Compound & Space group & System & Method & Remark & Result \\
\hline
LaCO & C2/m & O vacancy, in the growth that favours it most & r2SCAN with HSE06 band edges & further charges may be stable & defect formation energy of the +2 charge state for E_F at the valence band edge -5.89 eV; defect formation energy of the +1 charge state for E_F at the valence band edge -2.90 eV \\
sodium zinc phosphate & P21/c & point defect V_{O}, site 4e at 0.31 0.64 0.09, in the growth that favours it most & r2SCAN with HSE06 band edges & further charges may be stable & defect formation energy of the +2 charge state for E_F at the valence band edge -3.50 eV; defect formation energy of the +1 charge state for E_F at the valence band edge -0.56 eV; defect formation energy of the 0 charge state for E_F at the valence band edge 1.30 eV \\
skutterudite iridium triarsenide & - & point defect N_{As}, in the growth that favours it most & r2SCAN with HSE06 band edges & further charges may be stable & defect formation energy of the -1 charge state for E_F at the valence band edge 4.13 eV; defect formation energy of the -2 charge state for E_F at the valence band edge 4.33 eV \\
AgCd2GaS4 & Pmn21 & point defect V_{Ag}, in the growth that favours it most & r2SCAN with HSE06 band edges & further charges may be stable & defect formation energy of the +1 charge state for E_F at the valence band edge 1.33 eV; defect formation energy of the 0 charge state for E_F at the valence band edge 1.28 eV; defect formation energy of the -1 charge state for E_F at the valence band edge 1.59 eV \\
Bi3In4S10 & P-1 & point defect V_{Bi}, site 2i at 0.08 0.25 0.12, in the growth that favours it most & r2SCAN with HSE06 band edges & further charges may be stable & defect formation energy of the +3 charge state for E_F at the valence band edge -0.33 eV; defect formation energy of the +2 charge state for E_F at the valence band edge 0.53 eV; defect formation energy of the +1 charge state for E_F at the valence band edge 0.42 eV; defect formation energy of the 0 charge state for E_F at the valence band edge 1.28 eV; defect formation energy of the -1 charge state for E_F at the valence band edge 1.60 eV \\
CdGa4As4S & R3m & point defect Ga_{Cd}, in the growth that favours it most & r2SCAN with HSE06 band edges & - & defect formation energy of the +1 charge state for E_F at the valence band edge -0.35 eV; defect formation energy of the 0 charge state for E_F at the valence band edge 0.88 eV; defect formation energy of the -1 charge state for E_F at the valence band edge 2.59 eV \\
KLaSiS4 & P21/m & S vacancy, site 4f at 0.5 0.0 0.23, in the growth that favours it most & r2SCAN+rVV10 with HSE06 band edges & further charges may be stable; The perfect crystal gains by a distortion that a defect or a carrier set off in another calculation, so it is probably unstable at 0 K, and these numbers are for the undistorted form & defect formation energy of the +2 charge state for E_F at the valence band edge -1.96 eV; defect formation energy of the +1 charge state for E_F at the valence band edge -0.13 eV; defect formation energy of the 0 charge state for E_F at the valence band edge 1.35 eV \\
Al2Ge2O7 & C2/c & point defect V_{O}, site 4e at 0 0.67 0.25, in the growth that favours it most & r2SCAN with HSE06 band edges & - & defect formation energy of the +2 charge state for E_F at the valence band edge -3.87 eV; defect formation energy of the 0 charge state for E_F at the valence band edge 0.62 eV; defect formation energy of the -1 charge state for E_F at the valence band edge 5.71 eV; defect formation energy of the -2 charge state for E_F at the valence band edge 11.50 eV \\
ordered Hg0.5Zn0.5S & Pmn21 & point defect Al_{Zn}, in the growth that favours it most & r2SCAN with HSE06 band edges & - & defect formation energy of the +1 charge state for E_F at the valence band edge -0.87 eV; defect formation energy of the 0 charge state for E_F at the valence band edge 0.61 eV \\
Ga2TeS2 & Cc & point defect N_{S}, site 4a at 0.03 0.41 0.11, in the growth that favours it most & r2SCAN+rVV10 with HSE06 band edges & further charges may be stable & defect formation energy of the 0 charge state for E_F at the valence band edge 2.72 eV; defect formation energy of the -1 charge state for E_F at the valence band edge 2.98 eV \\
beta-Ca3Al2N4 & - & point defect N_{Al}, in the growth that favours it most & r2SCAN with HSE06 band edges & - & defect formation energy of the +2 charge state for E_F at the valence band edge 2.72 eV; defect formation energy of the +1 charge state for E_F at the valence band edge 4.05 eV; defect formation energy of the 0 charge state for E_F at the valence band edge 5.29 eV; defect formation energy of the -1 charge state for E_F at the valence band edge 7.16 eV; defect formation energy of the -2 charge state for E_F at the valence band edge 9.11 eV; defect formation energy of the -3 charge state for E_F at the valence band edge 11.78 eV \\
La2MoO6 & I41/acd & Pm on La's site, in the growth that favours it most & r2SCAN with HSE06 band edges & further charges may be stable & defect formation energy of the +2 charge state for E_F at the valence band edge -1.22 eV; defect formation energy of the 0 charge state for E_F at the valence band edge 0.07 eV \\